DFT results

V2O3(SeO4)2 (C2/c, monoclinic), niobium-for-vanadium substitution (Nb_V), chemical potentials set by the host's decomposition products / r2SCAN with HSE06 band edges / defect formation enthalpy with the Fermi energy at midgap: 0.30 eV
CuAsO4 (C2/m), W on As's site, in equilibrium with the phases into which the crystal would decompose / r2SCAN+rVV10 with HSE06 band edges / defect formation enthalpy with the Fermi energy at midgap: 1.03 eV
orthorhombic YF3, hafnium-for-yttrium substitution (HfY), under the most favorable growth conditions for the defect / r2SCAN with HSE06 band edges / defect formation enthalpy with the Fermi energy at midgap: -1.38 eV
In2Ba3O6 (I4/mmm), terbium-for-indium substitution, at the allowed chemical potentials that minimize its formation energy / r2SCAN with HSE06 band edges / defect formation enthalpy with the Fermi energy at midgap: 0.12 eV
Ba3AlF9 (Pnma, orthorhombic), lanthanum-for-barium substitution (LaBa), Wyckoff position 4c at (0.05, 0.25, 0.1), growth conditions giving the defect its lowest formation energy / r2SCAN with HSE06 band edges (remark: further charges may be stable) / defect formation enthalpy with the Fermi energy at midgap: -1.47 eV
La2Ti2O7 (P21), Ti on La's site, site 2a at 0.35 0.54 0.89, in the growth that favours it most / r2SCAN with HSE06 band edges (remark: further charges may be stable) / defect formation enthalpy with the Fermi energy at midgap: 0.03 eV
BaNiO2 (Cmcm, orthorhombic), yttrium-for-barium substitution (YBa), under the most favorable growth conditions for the defect / r2SCAN with HSE06 band edges (remark: further charges may be stable) / defect formation enthalpy with the Fermi energy at midgap: 1.93 eV
B3 MgS, manganese-for-magnesium substitution (MnMg), under the most favorable growth conditions for the defect / r2SCAN with HSE06 band edges / defect formation enthalpy with the Fermi energy at midgap: 0.26 eV
SrTiO3 (Imma), Nb on Ti's site, in the growth that favours it most / r2SCAN with HSE06 band edges (remark: further charges may be stable; By its imaginary polar vibration the perfect crystal would distort at 0 K, and these numbers are for the undistorted form) / defect formation enthalpy with the Fermi energy at midgap: -1.56 eV
HfNb3O6 (R-3, rhombohedral), chlorine-for-oxygen substitution (ClO), Wyckoff position 18f (0.02, 0.2, 0.67), at the chemical potential limit most favorable to the defect / r2SCAN with HSE06 band edges / defect formation enthalpy with the Fermi energy at midgap: 1.53 eV
baddeleyite TiO2, niobium-for-titanium substitution (NbTi), under the most favorable growth conditions for the defect / r2SCAN with HSE06 band edges (remark: further charges may be stable) / defect formation enthalpy with the Fermi energy at midgap: -1.10 eV
K2Sn(NH2)6 (R-3, rhombohedral), europium-for-potassium substitution (EuK), chemical potentials set by the host's decomposition products / r2SCAN with HSE06 band edges (remark: further charges may be stable) / defect formation enthalpy with the Fermi energy at midgap: -0.30 eV
Wadsley–Roth Nb9O21(PO4) (I-4, tetragonal), oxygen self-interstitial (O_i), under the most favorable growth conditions for the defect / r2SCAN with HSE06 band edges (remark: By its imaginary polar vibration the perfect crystal would distort at 0 K, and these numbers are for the undistorted form) / defect formation enthalpy with the Fermi energy at midgap: 2.26 eV
YCuSe2 (P2/m, monoclinic), gadolinium-for-yttrium substitution (GdY), Wyck. 1a, frac. coords. 0 0 0, most defect-favoring growth limit / r2SCAN with HSE06 band edges / defect formation enthalpy with the Fermi energy at midgap: 0.03 eV
BaHfSi3O9 (P-6c2, hexagonal), silicon antisite on the hafnium site (SiHf), under the most favorable growth conditions for the defect / r2SCAN with HSE06 band edges / defect formation enthalpy with the Fermi energy at midgap: 1.05 eV
BiGaTeO6 (P312, trigonal), lead-for-bismuth substitution (PbBi), under the most favorable growth conditions for the defect / r2SCAN with HSE06 band edges / defect formation enthalpy with the Fermi energy at midgap: 0.04 eV
AcBi3S6 (P2_1/m, monoclinic), manganese-for-bismuth substitution (MnBi), at (0.34, 0.25, 0.9), Wyckoff 2e, for the growth condition that minimizes the defect's E_f / r2SCAN+rVV10 with HSE06 band edges (remark: further charges may be stable) / defect formation enthalpy with the Fermi energy at midgap: 0.68 eV
pyrochlore Y2Ge2O7 (Fd-3m), Sb on Ge's site, in the growth that favours it most / r2SCAN with HSE06 band edges / defect formation enthalpy with the Fermi energy at midgap: -0.53 eV
Ga5P3Se3 (Pmm2, orthorhombic), manganese-for-gallium substitution (MnGa), at (0, 0.34, 0.01), Wyckoff 2g, synthesis conditions most conducive to this defect / r2SCAN with HSE06 band edges / defect formation enthalpy with the Fermi energy at midgap: 0.43 eV
Ba2SrWO6 (R-3, rhombohedral), lanthanum-for-barium substitution (LaBa), under the most favorable growth conditions for the defect / r2SCAN with HSE06 band edges (remark: further charges may be stable) / defect formation enthalpy with the Fermi energy at midgap: -0.76 eV
Sr2PO3N (Pnma), O on N's site, in the growth that favours it most / r2SCAN with HSE06 band edges (remark: further charges may be stable) / defect formation enthalpy with the Fermi energy at midgap: 0.01 eV
Cu2HgO4 (I4_1/a, tetragonal), lanthanum-for-mercury substitution (LaHg), chemical potentials set by the host's decomposition products / r2SCAN with HSE06 band edges (remark: further charges may be stable) / defect formation enthalpy with the Fermi energy at midgap: -0.63 eV
RbBe2P3O10 (C2/c, monoclinic), gallium-for-beryllium substitution (GaBe), under the most favorable growth conditions for the defect / r2SCAN with HSE06 band edges / defect formation enthalpy with the Fermi energy at midgap: 0.79 eV
NbO2 (P2_1/c, monoclinic), fluorine-for-oxygen substitution (FO), at (0.4, 0.2, 0.61), Wyckoff 4e, for the growth condition that minimizes the defect's E_f / r2SCAN with HSE06 band edges (remark: further charges may be stable) / defect formation enthalpy with the Fermi energy at midgap: 0.00 eV